B3 AlAs, Te incorporated on the As sublattice neighboring a vacant Al site (TeAs–VAl), net charge -2 e by r²SCAN (remark: such values missed their lab check; one k-point can split like atoms by about 0.3 eV) -> initial-state As 3d binding-energy shift from the perfect crystal (mean over 3 atoms 2.8 Å from the defect's centre) -1.44 eV